First-principles data

[vdW-DF2] ZnAu2F8 [P21/c], Ag substituting for Zn, 1 in 4: cell spin magnetic moment = 1.001 μ_B, maximum atom-resolved spin moment = 0.506 μ_B
[r²SCAN] Ag3ZnAl6 [P-3m1]: DOS near E_F (about ±0.2 eV) = 0.279 states/eV per atom